compound & case & theory & remark & result \\
\hline
SiCl$_2$(CH$_3$)$_2$/Ir(111) adsorption system & - & rev-vdW-DF2 & this method missed its lab check & E$_{ad}$ (negative = bound) -0.57 eV; formation energy w.r.t. CH$_4$(g) + SiH$_4$(g) + HCl(g) + H$_2$(g) -2.01 eV \\
HF adsorbed on amorphous HfO2 with 6.7 F per nm² & coverage 0.84 per nm², intact & rev-vdW-DF2//r²SCAN+rVV10 & not checked against measurements; one small patch, and a learned potential made the glass; the surface is metastable, as it has a lower form; at best metastable, as a reacted form is lower in r2SCAN+rVV10; a bond of the surface opens & energy of adsorption, negative when adsorption is favorable -0.99 eV \\
SiH2Cl2 adsorbed on amorphous Al2O3 with 7.2 OH per nm² & coverage 0.90 per nm², intact & rev-vdW-DF2//r²SCAN+rVV10 & not checked against measurements; one small patch, and a learned potential made the glass; the surface is metastable, as it has a lower form; a bond of the surface opens & energy of adsorption, negative when adsorption is favorable -0.94 eV \\
atomic F adsorbed on fluorinated wurtzite ZnO(10-10), with 11.9 F per nm² & coverage 0.75 per nm² & RPBE-D3//r²SCAN+rVV10 & not checked against measurements; the gap nearly closes, so it's sensitive to the cell and method; the surface is metastable, as it has a lower form; a bond of the surface opens & energy of adsorption, negative when adsorption is favorable -2.08 eV; adsorption energy relative to ½ F$_2$ -1.10 eV \\
AlF$_3$/Al$_3$Ti(110) (Al-terminated) & - & optB88-vdW//rev-vdW-DF2 & the same calculation in rev-vdW-DF2 missed its lab check & E$_{ad}$ (negative = bound) -2.16 eV; E$_{form}$ (ref. Al(s), HF(g), H$_2$(g)) -6.23 eV \\
Br* on Si(100)-(2×1) (1 OH + 1 H per dimer, all OH on the same side of the row) & coverage 0.85 per nm² & rev-vdW-DF2//r²SCAN+rVV10 & not checked against measurements; a self-trapped state could be lower; the gap nearly closes, so it's sensitive to the cell and method & energy of adsorption, negative when adsorption is favorable -1.65 eV; adsorption energy relative to ½ Br$_2$ -0.40 eV \\
PO(OMe)3 adsorbed on bare Cu(111) & coverage 1.14 per nm², intact & rev-vdW-DF2 & the same calculation in r2SCAN+rVV10 missed its lab check & energy of adsorption, negative when adsorption is favorable -0.77 eV \\
CH$_3$NHCHCH$_2$/Ru(0001) adsorption system & - & r²SCAN+rVV10//rev-vdW-DF2 & the same calculation in rev-vdW-DF2 missed its lab check & E$_{ad}$ (negative = bound) -2.43 eV; formation energy taking CH$_4$(g), NH$_3$(g) and H$_2$(g) as reference states 1.63 eV \\
H$_2$O adsorbed on α-cristobalite SiO$_2$(101) with 4.9 F per nm² & coverage 0.61 per nm², intact & RPBE-D3//r²SCAN+rVV10 & not checked against measurements & energy of adsorption, negative when adsorption is favorable -0.24 eV \\
C$_2$H$_4$ adsorbate on a Sc/Si-terminated ScSi(010) slab (bulk axes c < a < b) & - & RPBE//rev-vdW-DF2 & the same calculation in rev-vdW-DF2 missed its lab check & E$_{ad}$ (negative = bound) -0.35 eV; formation energy relative to CH$_4$(g) and H$_2$(g) 2.08 eV \\
RuCp2 adsorbed on amorphous InGaZnO4 with 6.9 OH per nm² & coverage 0.86 per nm², intact & rev-vdW-DF2//r²SCAN+rVV10 & not checked against measurements; one small patch, and a learned potential made the glass; the surface is metastable, as it has a lower form & energy of adsorption, negative when adsorption is favorable -0.82 eV \\
AlMe2Cl adsorbed on bare Au(111) & coverage 0.86 per nm², intact & rev-vdW-DF2 & the same calculation in r2SCAN+rVV10 missed its lab check; the real surface's reconstruction is left out; counts from the monomer, though the vapour can be largely dimers & energy of adsorption, negative when adsorption is favorable -0.84 eV \\